Computed values

* cubic ZnRu2Nb [No. 225]: RPA@r2SCAN formation energy -0.29 eV/atom
* tetragonal Al3RhCu2 [No. 123]: SevenNet-l3i5 (machine-learned potential) formation energy -0.54 eV/atom
* Au6In5Bi [R32], +3% uniaxial strain along [1-100]: r2SCAN volume 23.0 Å³/atom
* orthorhombic CuNiRu [No. 44], +2.4% uniaxial strain along [010], other dimensions held: TPSS density of states within about 0.2 eV of the Fermi level 1.548 states/eV per atom, mean Fermi velocity 2.017 10⁵ m/s
* tetragonal AlAgSiS4 [No. 82]: PET-OMAD-S (machine-learned potential) shear modulus (Hill average) 15.91 GPa, Young's modulus (Hill average) 42.66 GPa, elastic constant C11 62.48 GPa, elastic constant C12 26.63 GPa, elastic constant C13 41.56 GPa, elastic constant C33 61.77 GPa
* CeCuPO [R-3m]: BEEF-vdW (remark: doubtful: it includes the strain energy of another functional's geometry) formation energy -1.79 eV/atom
* monoclinic Pb2LiKS3 [No. 8]: PBEsol lowest optical phonon at the zone centre (negative if imaginary) 44.25 cm⁻¹
* monoclinic IrNiGe2 [No. 14], -0.75% biaxial strain in the (001) plane: r2SCAN density of states within about 0.4 eV of the Fermi level 0.304 states/eV per atom, energy relative to the unstrained cell 1.257 meV/atom, mean in-plane stress, positive in tension -1.842 GPa
* Na2MgI4 [Cmmm]: PBEsol (remark: without LO-TO splitting) highest zone-center phonon 232 cm-1
* purple plague (Al2Au) [No. 225], +2% uniaxial strain along [110]: LDA (VWN) density of states within about 0.2 eV of the Fermi level 0.306 states/eV per atom, mean Fermi velocity 10.71 10⁵ m/s
* tetragonal Ni2Cu5Co [No. 139]: EAM (force field) bulk modulus 129 GPa
* rhombohedral MgCaC2N4 [No. 166]: PBEsol lowest optical phonon at the zone centre (negative if imaginary) 38.08 cm⁻¹, mean electronic relative permittivity 3.502, long-wavelength refractive index (mean over directions) 1.871, birefringence (extraordinary less ordinary index) 0.554
* monoclinic Ni5Ge [No. 12], on the lattice of Pd5Ge: PBEsol density of states within about 0.4 eV of the Fermi level 1.768 states/eV per atom, spin polarisation near the Fermi level -32.41 %, largest spin moment on one atom 0.427 μB
* trigonal NiFe2Mn3 [No. 156]: AM05 magnetic moment 2.51 μB/atom
* C16H6S6 [C2/c], at 6 GPa: rVV10 hole mass (harmonic mean over directions) 0.852 m_e
* rhombohedral Ge3AsO4F3 [No. 146], at 4 GPa: r2SCAN computed smallest direct gap 4.120 eV
* tetragonal Pd3MnLa2P4 [No. 115]: PBEsol (remark: not the ground state) elastic constant C13 92.00 GPa, elastic constant C33 193.9 GPa, elastic constant C44 63.06 GPa, largest spin moment on one atom 3.107 μB, Poisson's ratio (Hill average) 0.311, longitudinal speed of sound in a polycrystal 5.115 km/s
* tetragonal Pd4Pt2La2B [No. 139], -1% biaxial strain in the (001) plane: PET-MAD-S 1.6 (machine-learned potential) volume 17.4 Å³/atom
* trigonal BiZnCsBr6 [No. 163]: HSE06 electron effective mass 0.99 m_e
* tetragonal InPt2Zr [No. 131]: r2SCAN+SOC (remark: doubtful: it includes the strain energy of another functional's geometry) energy relative to the Fm-3m order 114.0 meV/atom
* tetragonal CuKH3 [No. 139], on the lattice of KAuH3: HSE06 computed band gap 2.37 eV
* Ga2InTeSe2, 2D slab, +3% uniaxial strain in its plane, at right angles to a shortest lattice vector: LDA hole mass (harmonic mean over directions) 0.216 m_e, energy relative to the unstrained cell 5.384 meV/atom, uniaxial stress, positive in tension 1.732 N/m
* monoclinic InK3H2F4 [No. 12]: PBEsol static dielectric constant 7.3
* hexagonal AlHf4C2Se [No. 187], +1.5% biaxial strain in the (0001) plane, other dimensions held: PET-MAD-S 1.6 (machine-learned potential) energy relative to the unstrained cell 7.345 meV/atom, mean in-plane stress, positive in tension 4.746 GPa
* trigonal FeSb2O6 [No. 163]: PBEsol density of states within about 0.4 eV of the Fermi level 0.313 states/eV per atom, spin polarisation near the Fermi level -79.25 %, largest spin moment on one atom 3.661 μB, energy relative to the P-31m order with 67% unlike pairs -24.46 meV/atom
* orthorhombic CuAu3 [No. 59]: r2SCAN+SOC (remark: doubtful: it includes the strain energy of another functional's geometry) formation energy -0.02 eV/atom [measured: CuAu3 (phase not stated): formation enthalpy -16.1 kJ/mol (298 K)]
* trigonal NiKO6I [No. 149], +2.4% uniaxial strain along [0001]: PBEsol onset of strong absorption (10 per μm) 1.530 eV, refractive index at 589 nm 2.525, extinction coefficient at 193 nm 0.164
* CdGa2AsPO7 [R3]: sX-LDA computed smallest direct gap 3.544 eV
* hexagonal NiSrO3, at 3 GPa: PBEsol volume 11.4 Å³/atom
* hexagonal AuMgBa [No. 189], +1.5% uniaxial strain along [11-20]: r2SCAN volume 29.4 Å³/atom
* rhombohedral Zn3Mg4O7 [No. 160], -4.5% biaxial strain in the (11-20) plane: r2SCAN lattice constant c 48.95 Å, density 5.391 g/cm³, mean distance to the nearest neighbour 2.016 Å, shortest distance from O to its first shell of neighbours 2.006 Å, longest distance from O to its first shell of neighbours 2.132 Å, strain normal to the (11-20) plane 3.252 %
* Sc2Fe2CoAl [C2/m], +2% biaxial strain in the (100) plane: PBEsol+DMFT largest lasting moment of a d shell in the paramagnet 1.186 μB, largest instantaneous moment of a d shell 2.053 μB, mass enhancement of the quasiparticles 2.472